Task: estimate the PBEsol (partly with r2SCAN force constants) + T-matrix and Boltzmann transport result for a Ti-for-Al substitution in w-aluminium nitride (zero charge, 1 unpaired e⁻, directional avg.) (remark: the same calculation in r2SCAN missed its lab check; leaves out scattering by the defect's spin or reorientation; the force constants are rough; sensitive to a small gap between the defect's levels).
Answer: κ_ph (T = 300 K, n_def = 1 × 10¹⁷ cm⁻³) 312 W/m·K, lattice thermal conductivity at room temperature for a defect concentration of 1 × 10¹⁸ cm⁻³ 304 W/m·K, lattice thermal conductivity (LTC) with 1 × 10^19 defects/cm^3 at room temperature 258 W/m·K, lattice thermal conductivity at room temperature for a defect concentration of 1 × 10²⁰ cm⁻³ 144 W/m·K and 300 K lattice thermal conductivity at a defect density of 1E21 cm-3 50.4 W/m·K

Q: What does PBEsol (partly with r2SCAN force constants) + T-matrix and Boltzmann transport give for an In-for-B substitution in c-boron monoarsenide (uncharged defects, concentration 1×10^20 cm^-3) (remark: the same calculation in r2SCAN missed its lab check; from a small supercell, whose images affect the defect strongly)?
A: The κ_ph at room temperature for a 20 nm phonon-boundary scattering length is 17.6 W/m·K, the κ_ph at room temperature for a 100 nm phonon-boundary scattering length is 44.3 W/m·K and the κ_ph at room temperature for a 1000 nm phonon-boundary scattering length is 80.0 W/m·K.

Task: estimate the HSE06 (partly with r2SCAN force constants) + T-matrix and Boltzmann transport result for a La-for-Si substitution in 3C-carborundum (q = -1, defect density 1×10²⁰ cm⁻³, without phonon-carrier scattering) (remark: the same calculation in r2SCAN missed its lab check on dopants that give free carriers; may not be converged in the phonon mesh; from a small supercell, whose images affect the defect strongly).
Answer: lattice thermal conductivity κ_L at room temperature in the mass-only approximation for defect scattering 201 W/m·K

Task: estimate the r2SCAN + T-matrix and Boltzmann transport result for a Ta-for-Si substitution in zinc-blende GeSi (ordered supercell, defect charge +1, Ta displaced from the lattice site, akin to a vacancy–interstitial complex, defect density 1e20 cm^-3, excluding scattering by free carriers) (remark: this method missed its lab check on dopants that give free carriers; the real, disordered material conducts heat much less well).
Answer: κ_ph at room temperature for a 20 nm phonon-boundary scattering length 5.66 W/m·K, κ_ph at room temperature for a 100 nm phonon-boundary scattering length 9.06 W/m·K and κ_ph at room temperature for a 1000 nm phonon-boundary scattering length 14.2 W/m·K

Q: What does r2SCAN + T-matrix and Boltzmann transport give for Sn on Al's site in zinc-blende AlP (space group F-43m) (charge +1, no free-carrier scattering) (remark: this method missed its lab check on dopants that give free carriers; the defect's scattering is probably a little low)?
A: The κ_ph (T = 300 K, n_def = 1 × 10¹⁷ cm⁻³) is 105 W/m·K, the lattice thermal conductivity at room temperature for a defect concentration of 1 × 10¹⁸ cm⁻³ is 102 W/m·K, the lattice thermal conductivity (LTC) with 1 × 10^19 defects/cm^3 at room temperature is 84.4 W/m·K, the lattice thermal conductivity at room temperature for a defect concentration of 1 × 10²⁰ cm⁻³ is 46.5 W/m·K and the 300 K lattice thermal conductivity at a defect density of 1E21 cm-3 is 15.6 W/m·K.

Task: estimate the PBEsol (partly with r2SCAN force constants) + T-matrix and Boltzmann transport result for a C-for-B substitution in zinc-blende boron nitride (q = +1, defect density 1×10²⁰ cm⁻³, without phonon-carrier scattering) (remark: the same calculation in r2SCAN missed its lab check on dopants that give free carriers; the defect's scattering is probably a little low).
Answer: κ_ph at room temperature for a 20 nm phonon-boundary scattering length 67.9 W/m·K, κ_ph at room temperature for a 100 nm phonon-boundary scattering length 214 W/m·K and κ_ph at room temperature for a 1000 nm phonon-boundary scattering length 528 W/m·K

Task: estimate the r2SCAN + T-matrix and Boltzmann transport result for indium vacancies in cubic diindium trioxide (In(S6) site, q = -3, without phonon-carrier scattering) (remark: this method missed its lab check on dopants that give free carriers; the defect's scattering is probably a little low; a lower structure may have been missed; this charge state may not be the stable one).
Answer: κ_ph (T = 300 K, n_def = 1 × 10¹⁷ cm⁻³) 13.4 W/m·K, lattice thermal conductivity at room temperature for a defect concentration of 1 × 10¹⁸ cm⁻³ 13.3 W/m·K, lattice thermal conductivity (LTC) with 1 × 10^19 defects/cm^3 at room temperature 12.6 W/m·K and lattice thermal conductivity at room temperature for a defect concentration of 1 × 10²⁰ cm⁻³ 9.21 W/m·K

Q: What does r2SCAN + Boltzmann transport (3- and 4-phonon and isotope scattering) give for zinc telluride (space group #216) (remark: well above measurements, though those samples conduct poorly)?
A: The κ_ph at room temperature for a 20 nm phonon-boundary scattering length is 3.05 W/m·K, the κ_ph at room temperature for a 100 nm phonon-boundary scattering length is 6.63 W/m·K and the κ_ph at room temperature for a 1000 nm phonon-boundary scattering length is 13.0 W/m·K.

Q: What does r2SCAN + T-matrix and Boltzmann transport give for a substitutional Zn atom in diamond (carbon) (q = -2, defect density 1×10²⁰ cm⁻³, without phonon-carrier scattering) (remark: this method missed its lab check on dopants that give free carriers)?
A: The κ_ph at room temperature for a 20 nm phonon-boundary scattering length is 61.9 W/m·K, the κ_ph at room temperature for a 100 nm phonon-boundary scattering length is 163 W/m·K and the κ_ph at room temperature for a 1000 nm phonon-boundary scattering length is 304 W/m·K.

Q: What does HSE06 (partly with r2SCAN force constants) + T-matrix and Boltzmann transport give for H on O's site in monoclinic HfO2 (space group P21/c) (threefold O site, charge -1, H relaxed off the site, no free-carrier scattering, 1e20 defects/cm³, averaged over directions) (remark: the same calculation in r2SCAN missed its lab check on dopants that give free carriers; the defect's scattering is probably a little low; the change in the bonds probably reaches beyond the atoms calculated; the host's anharmonic force constants fit less well than usual; rough, as an atom is too loosely held to be harmonic)?
A: The κ_ph at room temperature for a 20 nm phonon-boundary scattering length is 4.52 W/m·K, the κ_ph at room temperature for a 100 nm phonon-boundary scattering length is 6.42 W/m·K and the κ_ph at room temperature for a 1000 nm phonon-boundary scattering length is 8.65 W/m·K.

Task: estimate the PBEsol (partly with r2SCAN force constants) + T-matrix and Boltzmann transport result for an O-for-As substitution in zinc-blende aluminium arsenide (space group #216) (charge state -1, off-center O, free-carrier scattering neglected, defect concentration 1×10²⁰ cm⁻³) (remark: the same calculation in r2SCAN missed its lab check on dopants that give free carriers; the defect's scattering is probably a little low).
Answer: κ_L (300 K, defect IFC perturbation only) 25.9 W/m·K

Q: What does HSE06 (partly with r2SCAN force constants) + T-matrix and Boltzmann transport give for Bi on P's site in zinc-blende InP (space group F-43m) (neutral) (remark: the same calculation in r2SCAN missed its lab check)?
A: The κ_ph (T = 300 K, n_def = 1 × 10¹⁷ cm⁻³) is 70.0 W/m·K, the lattice thermal conductivity at room temperature for a defect concentration of 1 × 10¹⁸ cm⁻³ is 61.7 W/m·K, the lattice thermal conductivity (LTC) with 1 × 10^19 defects/cm^3 at room temperature is 44.3 W/m·K, the lattice thermal conductivity at room temperature for a defect concentration of 1 × 10²⁰ cm⁻³ is 24.1 W/m·K and the 300 K lattice thermal conductivity at a defect density of 1E21 cm-3 is 9.18 W/m·K.